Crystal	Space group	Case	Theory	Result	observed
C2SiN4	No. 74	-	GGA-PBEsol	mass density 3.680 g cm⁻³; ⟨d_NN⟩ 1.522 angstrom; a-axis length 4.799 angstrom; lattice parameter b 5.320 angstrom; c 7.643 angstrom; average distance from the C site to the atoms in its nearest-neighbour shell 1.721 angstrom	-
CoPt	No. 221	-	GGA-PBE	net magnetic moment μ 1.1 μB per atom	CoPt (CuAu type, P4/mmm): saturation moment per atom 1 μB (0 K, ordered state)
GaTe	-	sheet, +6% biaxial strain in its plane	PBE+D4	electron affinity 4.5 eV	-
Ca4BiAs	No. 107	pressure: 1 GPa	GGA-PBE	lowest q = 0 optical phonon frequency ν_opt (minus sign if imaginary) 68.90 1/cm	-